Q: What does HSEsol+SOC give for AuPd2Sn (space group P3m1, no. 156) (on the lattice of AuAg2Sn)?
A: The DOS within ~0.2 eV of EF is 0.416 states/eV per atom and the mean carrier speed at the Fermi energy is 5.869 10⁵ m/s.

Q: What does GGA-PBEsol give for CuAl3 (space group Pm-3n, no. 223)?
A: The DOS within ~0.2 eV of EF is 0.399 states/eV per atom.

Task: estimate the HSE result for AgCu2Al4 (space group I4/mmm, no. 139).
Answer: DOS within ~0.2 eV of EF 0.256 states/eV per atom

Q: What does HSE give for β1-Cu3Al (space group Fm-3m, no. 225) (+0.75% uniaxial strain along [111])?
A: The DOS within ~0.2 eV of EF is 0.222 states/eV per atom, the mean carrier speed at the Fermi energy is 14.32 10⁵ m/s, the strain energy Es is 0.318 meV atom⁻¹ and the stress along the uniaxial loading direction (positive for tension) is 1.411 GPa.

Task: estimate the vdW-DF2 result for AuYTe2 (space group R3m, no. 160).
Answer: DOS within ~0.2 eV of EF 0.127 states/eV per atom

Task: estimate the r²SCAN result for MgLa2Zn3Al4 (space group P-4m2, no. 115).
Answer: DOS within ~0.2 eV of EF 0.294 states/eV per atom

Q: What does HISS+SOC give for NbRu (space group Cmcm, no. 63)?
A: The DOS within ~0.2 eV of EF is 0.511 states/eV per atom and the mean carrier speed at the Fermi energy is 4.976 10⁵ m/s.

Task: estimate the r2SCAN+SOC result for Zn2Al3 (space group R-3m).
Answer: DOS within ~0.2 eV of EF 0.329 states/eV per atom

Q: What does r2SCAN+rVV10 give for LiAg2Ge (space group Fm-3m, no. 225)?
A: The DOS within ~0.2 eV of EF is 0.234 states/eV per atom, the mean carrier speed at the Fermi energy is 10.99 10⁵ m/s, the Drude ħω_p (rms average over x, y and z) is 6.836 eV and the bulk resistivity × MFP, directional mean is 11.62 10⁻¹⁶ Ω m².

Task: estimate the r²SCAN result for CdCo2P2 (space group I4/mmm).
Answer: DOS within ~0.2 eV of EF 0.609 states/eV per atom

Task: estimate the HSE result for MnNi3Ga2 (space group P-3m1, no. 164) (+0.75% biaxial strain in the (0001) plane).
Answer: DOS within ~0.2 eV of EF 0.368 states/eV per atom, spin polarization near the Fermi level -40.17 % and largest on-site spin moment 4.189 μB

Task: estimate the r²SCAN result for Zn3CoN (space group P4/mmm) (+1% uniaxial strain along [001]).
Answer: DOS within ~0.2 eV of EF 0.272 states/eV per atom, spin polarization near the Fermi level -20.01 %, largest on-site spin moment 0.928 μB, strain energy Es 1.039 meV atom⁻¹ and stress along the uniaxial loading direction (positive for tension) 2.631 GPa

Task: estimate the mBEEF result for YZrIr2Al (space group I-4m2, no. 119) (+2.4% uniaxial strain along [001]).
Answer: DOS within ~0.2 eV of EF 0.678 states/eV per atom and stress along the uniaxial loading direction (positive for tension) 3.408 GPa

Task: estimate the AM05 result for LaScIn (space group P4/nmm, no. 129).
Answer: DOS within ~0.2 eV of EF 1.578 states/eV per atom

Q: What does WC give for indium monotelluride (InTe) (space group Fm-3m, no. 225) (+2.4% biaxial strain in the (111) plane)?
A: The DOS within ~0.2 eV of EF is 0.506 states/eV per atom and the mean carrier speed at the Fermi energy is 9.164 10⁵ m/s.

Q: What does GGA-PBEsol give for AlHfZn4 (space group P6/mmm, no. 191)?
A: The DOS within ~0.2 eV of EF is 0.266 states/eV per atom, the Drude ħω_p (rms average over x, y and z) is 5.190 eV, the ωp (basal plane) is 4.539 eV, the c-axis Drude plasma frequency is 6.293 eV, the bulk resistivity × MFP, directional mean is 14.29 10⁻¹⁶ Ω m² and the ρλ perpendicular to the c-axis is 17.27 10⁻¹⁶ Ω m².

Q: What does DFT-LDA give for BaCuSn (space group P-6m2, no. 187)?
A: The DOS within ~0.2 eV of EF is 0.839 states/eV per atom and the mean carrier speed at the Fermi energy is 3.641 10⁵ m/s.

Q: What does DFT-LDA give for CdRhPdZn (space group F-43m, no. 216)?
A: The DOS within ~0.2 eV of EF is 0.223 states/eV per atom, the mean carrier speed at the Fermi energy is 7.903 10⁵ m/s, the G_VRH is 59.95 GPa, the VRH Young's modulus is 162.2 GPa, the single-crystal elastic constant C11 is 232.7 GPa and the single-crystal elastic constant C12 is 159.8 GPa.

Task: estimate the GGA-PBEsol result for AlZr3 (space group Pmm2, no. 25) (on the lattice of MgZr3).
Answer: DOS within ~0.2 eV of EF 1.018 states/eV per atom, mean carrier speed at the Fermi energy 2.366 10⁵ m/s, Drude ħω_p (rms average over x, y and z) 3.253 eV and bulk resistivity × MFP, directional mean 14.07 10⁻¹⁶ Ω m²

Task: estimate the r²SCAN result for Hf4CO3 (space group Pm-3m, no. 221).
Answer: DOS within ~0.2 eV of EF 0.421 states/eV per atom

Task: estimate the GGA-PBEsol result for TiTaMoRu (space group P4mm, no. 99).
Answer: DOS within ~0.2 eV of EF 0.721 states/eV per atom, mean carrier speed at the Fermi energy 4.115 10⁵ m/s, G_VRH 89.00 GPa, VRH Young's modulus 236.8 GPa, single-crystal elastic constant C11 377.4 GPa and single-crystal elastic constant C12 177.7 GPa

Q: What does MS1 give for ScRhPtZn (space group F-43m)?
A: The DOS within ~0.2 eV of EF is 0.390 states/eV per atom and the mean carrier speed at the Fermi energy is 3.959 10⁵ m/s.

Q: What does r2SCAN+SOC give for BaCaAu2Zn2 (space group P-3m1, no. 164)?
A: The DOS within ~0.2 eV of EF is 0.534 states/eV per atom.

Q: What does r²SCAN give for La3FeSn (space group P4mm, no. 99)?
A: The DOS within ~0.2 eV of EF is 0.504 states/eV per atom.

Q: What does GGA-PBEsol give for InB3P4 (space group P-4m2)?
A: The DOS within ~0.2 eV of EF is 0.102 states/eV per atom, the G_VRH is 82.14 GPa, the VRH Young's modulus is 203.6 GPa, the single-crystal elastic constant C11 is 234.3 GPa, the single-crystal elastic constant C12 is 66.01 GPa and the single-crystal elastic constant C13 is 78.94 GPa.

Task: estimate the DFT-LDA result for Ru2AgCu5 (space group P4/mmm, no. 123).
Answer: DOS within ~0.2 eV of EF 0.579 states/eV per atom

Q: What does optB88-vdW give for CoCu5 (space group P4/mmm, no. 123) (+2.25% uniaxial strain along [001])?
A: The DOS within ~0.2 eV of EF is 0.569 states/eV per atom, the spin polarization near the Fermi level is -47.07 % and the largest on-site spin moment is 1.596 μB.

Task: estimate the r²SCAN result for LuOsH6 (space group R-3m, no. 166).
Answer: DOS within ~0.2 eV of EF 0.112 states/eV per atom and spin polarization near the Fermi level -62.89 %

Q: What does DFT-LDA give for Pd3Au (space group Cmmm, no. 65)?
A: The DOS within ~0.2 eV of EF is 1.421 states/eV per atom.

Task: estimate the SOGGA result for Co2GaAl (space group Fm-3m, no. 225).
Answer: DOS within ~0.2 eV of EF 0.577 states/eV per atom and mean carrier speed at the Fermi energy 2.843 10⁵ m/s

Q: What does r²SCAN give for Ba2MgIn3 (space group Cm, no. 8) (+1.5% biaxial strain in the (001) plane)?
A: The DOS within ~0.2 eV of EF is 0.492 states/eV per atom, the strain energy Es is 3.270 meV atom⁻¹ and the direction-averaged in-plane stress σip (positive for tension) is 1.002 GPa.

Q: What does r²SCAN give for La4Cu2O (space group I4/mmm, no. 139)?
A: The DOS within ~0.2 eV of EF is 0.842 states/eV per atom.